{"compound": "otherwise H-covered Si(001)-2×1", "system": "reaction SiCl3* + H* → SiCl2* + HCl(g) (elimination from an adsorbed fragment; the group's Cl leaves with the other site's H, and its Si atom bonds to that site) at the two atoms of one dimer (Si-SiCl3 and Si-H), 2.36 nm² cell", "method": "r2SCAN+rVV10", "Cl-H distance at the transition state (a bond that the reaction forms) [Å]": 1.76, "Si-Si distance at the transition state (a bond that the reaction forms) [Å]": 2.50, "Si-Cl distance at the transition state (a bond that the reaction breaks) [Å]": 2.74, "Si-H distance at the transition state (a bond that the reaction breaks) [Å]": 1.76, "lower bound on the transition state's imaginary frequency [cm-1]": 486}
{"compound": "H-loss channel forming OsH⁻ in DEA to gaseous OsH2", "method": "PBE0-D3(BJ)//ωB97X-D3(BJ)", "remark": "not checked against measurements; a ground state's spin is unsure", "thermochemical threshold energy at 0 K [eV]": 1.94}
{"compound": "the Σ29 (423)[11-2] symmetric tilt grain boundary in fluorite CoSi2", "method": "DFT-r2SCAN", "remark": "not checked against measurements; may include another fault beside the boundary; a lower structure may exist", "work of separation [J/m²]": 2.82}
{"compound": "gas-phase dissociation Ti(OtBu) → Ti + OtBu", "method": "r2SCAN-D4//ωB97X-D3(BJ)", "remark": "not checked against measurements; a ground state's spin is unsure", "bond dissociation energy at 0 K [eV]": 4.39}
{"compound": "decomposition of SiH3Cl* into SiH3* and Cl* over Si/Ti-terminated TiSi2(131) in the C54 phase (lattice constants ordered a < b < c)", "method": "rev-vdW-DF2", "remark": "it probably has a faster way to split", "Si-Cl distance in the transition state (breaking bond) [Å]": 3.07, "magnitude of the transition state's imaginary frequency (rigid slab) [cm-1]": 128, "net Bader charge on the adsorbate in the transition state [e]": -0.76, "zero-point correction to the forward barrier [eV]": -0.01}
{"compound": "amorphous organosilicate dielectric (SiCOH) containing one -CH3 group per silicon atom (simulated as Si22C22O33H66)", "system": "reaction Si-CH3 + H2O → Si-OH + CH4 of one molecule with one Si-CH3 bond, at one 1.83 Å bond picked for a low product, with the attacked Si bonded to 3 O and 1 C, and the leaving C to 3 H and 1 Si at angles of 108°, 111° and 113° to the bond", "method": "transition-state theory on r2SCAN+rVV10", "remark": "not checked against measurements; the glass is a bond-switching model; no tunnelling or back reaction", "log10 of the prefactor in s⁻¹ (including the zero-point term, 25 °C)": 14.9, "log10 of the rate constant in s⁻¹ (once the molecule is beside the bond, 400 °C)": -1.4, "log10 of the rate per bond in s⁻¹ (in equilibrium with the gas at 1 bar, 400 °C)": -8.9, "log10 of the prefactor in s⁻¹ (including the zero-point term, 400 °C)": 13.6, "log10 of the rate constant in s⁻¹ (once the molecule is beside the bond, 900 °C)": 4.6, "log10 of the rate per bond in s⁻¹ (in equilibrium with the gas at 1 bar, 900 °C)": -2.9}
{"compound": "2H-MoS2", "system": "antimony replacing molybdenum (Sb_Mo)", "method": "r2SCAN+rVV10", "Bader charge of the Sb atom (defect charge 0) [e]": 1.54, "Bader charge of the Sb atom (defect charge -1) [e]": 1.57}
{"compound": "O-enriched TiN(001)/a-Ta2O5/TiN(001) stack (+5.2 O/nm²)", "system": "interface 1", "method": "DFT-PBEsol", "remark": "one small model of the interface; the same calculation in HSE06 failed its lab check", "electron barrier from the Fermi level to the oxide's CBM [eV]": 0.96}
{"compound": "2-atom Ag cluster on bare Ta-terminated θ-TaN(0001)", "system": "lowest form found, unreacted with the surface", "method": "r2SCAN+rVV10", "remark": "this method missed its lab check; the program warned about an electronic state; the slab's magnetism may be an artefact", "binding energy per atom against isolated adatoms (positive if bound) [eV]": -0.01, "energy to detach one atom as an isolated adatom [eV]": -0.02, "energy per atom relative to the bulk metal [eV]": -0.30, "binding energy per atom against free atoms (positive if bound) [eV]": 3.47}
{"compound": "free-standing (100) slab of polar orthorhombic (Pca21) ZrO2 with 6 cation layers", "system": "polar axis c, with 2 × (O added as a peroxide) on each face per 26 Å² cell", "method": "r2SCAN+rVV10", "remark": "not checked against measurements", "mean cation Bader charge in cation layer 1 (counted from the surface, mean of both faces) [e]": 2.61, "mean cation Bader charge in cation layer 2 (counted from the surface, mean of both faces) [e]": 2.68, "mean cation Bader charge in cation layer 3 (counted from the surface, mean of both faces) [e]": 2.68}
{"compound": "Cu", "space_group": "Fm-3m", "system": "Si-S complex formed by replacing two Cu atoms with one Si and one S, 108-site supercell, 3.09 Å apart, on lattice sites 2.53 Å apart, sharing no host neighbours", "method": "RPBE on rescaled r2SCAN geometries", "remark": "the same calculation in r2SCAN missed its lab check on indium's pairs in Cu and Ag", "binding energy (positive if they attract) [eV]": -0.024}
{"compound": "In-Ga-Zn oxide (amorphous, 4:1:1 metal atomic ratio)", "system": "O atom (neighbours Zn at 1.92 Å (which has 4 O), In at 2.16 Å (6 O), In at 2.17 Å (6 O), In at 2.24 Å (5 O)), defect-free, quenched sample 4", "method": "r2SCAN ΔSCF", "remark": "not checked against measurements; a learned potential made the glass", "core-level O 1s binding-energy shift (relative to its element's mean in the defect-free film) [eV]": 0.06}
{"compound": "wurtzite AlN(0001) thin-film capacitor with its top and bottom Pt(111) electrodes shorted together", "system": "16 cation planes thick, fcc Pt strained to fit the film, abrupt single-domain model, planes counted from the interface that the polarization points away from", "method": "r2SCAN+rVV10", "remark": "not checked against measurements; an electrode reconstructed", "density of states at the Fermi level in cation plane 7 [per eV per cation]": 3e-08, "density of states at the Fermi level in cation plane 8 [per eV per cation]": 3.2e-08, "density of states at the Fermi level in cation plane 9 [per eV per cation]": 1.4e-07, "density of states at the Fermi level in cation plane 10 [per eV per cation]": 6.5e-07, "density of states at the Fermi level in cation plane 11 [per eV per cation]": 3.1e-06, "density of states at the Fermi level in cation plane 12 [per eV per cation]": 1.7e-05}
{"compound": "interstitial H in amorphous In-Ga-Zn oxide (In:Ga:Zn = 1:3:2)", "method": "DFT-r2SCAN", "remark": "a learned potential made the glass; not checked against measurements", "standard deviation over sites of the lowest single-hop barrier (charge +1, the proton moves to another O) [eV]": 0.23}
{"compound": "anatase TiO2", "space_group": "I41/amd", "system": "Ge on Ti's site, in its lowest form at each charge", "method": "DFT-HSE06", "remark": "an unsure charge correction; the supercell may bias an open shell's anisotropy; not checked against measurements", "transition level above the valence band top at a hydrostatic volume change of +1.5% (+1/0) [eV]": 0.652, "transition level above the valence band top at +2% biaxial strain in the (001) plane (+1/0) [eV]": 0.636, "transition level above the valence band top at +1% strain under uniaxial stress along [100] in the most favourable orientation (+1/0) [eV]": 0.635}
{"compound": "Si0.5Ge0.5(100)-(2×1) surface, each dimer atom capped by one F", "system": "etch step (*Ge)2SiF2 + HF(g) → (*Ge)SiF3 + *GeH (HF breaking the Si-Ge back bond; once the site has reacted with 1 F2), at a site where one Si atom starts bonded to F at 1.58, F at 1.59, Ge at 2.37, Ge at 2.37 Å, 1.22 nm² cell", "method": "rev-vdW-DF2//r2SCAN+rVV10", "remark": "not checked against measurements; one random arrangement of the alloy", "adsorption energy before reaction (negative if bound) [eV]": -0.45, "reaction energy (from the separated reactants to the product) [eV]": -0.90}